First-principles data

When orthorhombic TaNbRh2Pt2Zn2 [No. 21] is calculated with OFR2, the calculated E_g is 0.0 eV.